Computed values

VCo2Si6 (P-3m1, #164) / DFT (r2SCAN) (remark: doubtful: it includes the strain energy of another functional's geometry) / E_f -0.29 eV atom⁻¹
B4N3As (P-6m2, #187) / PET-OMat-S+D3(BJ) (machine-learned potential) / E_f 0.20 eV atom⁻¹
W3MoO12 (Amm2, #38), uniaxial strain ∥ [100]: -1% / DFT (PBEsol) / distance from oxygen to the furthest atom in its first coordination sphere 1.898 Å / mean transverse strain ε_trans 0.385 %
TlGaPAs (P3m1, #156), uniaxial strain ∥ [0001]: -2% / DFT (PBEsol) / energy relative to the unstrained structure 3.752 meV/atom / σ (uniaxial, tension positive) -2.346 GPa
Nb4CNS2 (P-3m1), +3.6% shear strain between [1-100] and [0001] / DFT (PBE) / average nearest-neighbour interatomic distance 2.283 Å / d_min(S–first shell) 2.578 Å / distance from sulfur to the furthest atom in its first coordination sphere 2.687 Å
Sc4Ga3BN8 (Pm, #6) / PET-OMAD-S (machine-learned potential) / E_f -1.10 eV atom⁻¹
NaBiS2 (R-3m) / DFT (PBEsol) / lowest zone-centre optic mode frequency (negative when imaginary) 92.35 cm^-1 / relative permittivity εr (electronic contribution, averaged over directions) 8.644 / isotropically averaged refractive index n(λ → ∞) 2.940
tantalum arsenide (I41md, #109), same cell size and shape as MoAs / SevenNet-0 (machine-learned potential) / Hill-averaged shear modulus GH 53.13 GPa / Hill Young's modulus EH 147.4 GPa / C11 316.9 GPa / C12 219.2 GPa / C13 179.1 GPa / C33 231.2 GPa
magnesium chloride (P42/mnm, #136), (001) in-plane biaxial strain of +2%, no out-of-plane cell relaxation / DFT (PBE) / lowest zone-centre optic mode frequency (negative when imaginary) 42.09 cm^-1 / relative permittivity εr (electronic contribution, averaged over directions) 2.926 / isotropically averaged refractive index n(λ → ∞) 1.710 / birefringence (ne − no) 0.012; vs measured: unstrained MgCl2 (chloromagnesite): refractive index 1.675 (at 589 nm, single tabulated index)
barium metaplumbate (Imma, #74), uniaxial strain ∥ [100]: -1% / DFT-LDA / CBM effective mass 0.50 mₑ
Sn2SSe (Pmn21, #31), -3% (010) biaxial strain / rev-vdW-DF2 / lattice parameter a 3.989 Å / lattice parameter b 11.70 Å / c 4.271 Å / mass per unit volume 5.806 g/cc / average nearest-neighbour interatomic distance 2.719 Å / d_min(S–first shell) 2.640 Å
In2AlSb3 (Cm) / DFT (PBEsol) / cell volume per atom 32.7 Å³/atom
ThCr2Si2-type BaCu2S2 / PBE0 / calculated direct band gap 2.145 eV; vs measured: BaCu2S2 (α, Pnma): band gap 2.3 eV
Zn8S5Se3 (P3m1), +3% biaxial strain in the (0001) plane / PET-OMat-S+D3(BJ) (machine-learned potential) / energy relative to the unstrained structure 15.77 meV/atom / mean in-plane normal stress in the tension-positive convention 3.889 GPa
AuCuSnBi (P3m1, #156) / DFT (PBE) / cell volume per atom 23.0 Å³/atom
K3Ta2NbO9 (P4/mmm, #123), sheared by +4.5% between the [100] and [001] axes / DFT (PBEsol) / average nearest-neighbour interatomic distance 2.144 Å / d_min(Ta–first shell) 1.992 Å / distance from tantalum to the furthest atom in its first coordination sphere 1.994 Å
MoSeTe, two-dimensional structure / revPBE (remark: doubtful) / EA 4.19 eV
GaB2N2Sb (Cm), at 4 GPa / rVV10 / lattice parameter a 6.745 Å / lattice parameter b 6.590 Å / c 5.011 Å / mass per unit volume 4.041 g/cc / average nearest-neighbour interatomic distance 1.594 Å / d_min(Ga–first shell) 1.994 Å
SnGe4SSe4 (C2/m) / PET-OMat-S (machine-learned potential) / E_f -0.24 eV atom⁻¹
TiGeC2 (P63mc, #186), -0.8% (0001) biaxial strain / PBE0 / calculated band gap Eg 2.60 eV
diniobium carbide (P-3m1, #164) / DFT (PBE) (remark: doubtful) / intraband plasma frequency ωp (isotropic average) 2.974 eV / ħω_p,c 3.098 eV
MgZnO2 (P-4m2), at 5 GPa / DFT (PBEsol) / ΔV/V0 -3.444 %
Sc2AlN3 (Imm2, #44) / PET-OMat-S (machine-learned potential) / lowest zone-centre optic mode frequency (negative when imaginary) 178.1 cm^-1
VPt2S3Se3 (P3m1, #156) / rev-vdW-DF2 / near-Fermi-level density of states (DOS, window half-width ≈ 0.2 eV) 0.290 states/eV per atom / spin polarisation near the Fermi level 71.65 % / highest spin magnetic moment among all atomic sites 1.268 μ_B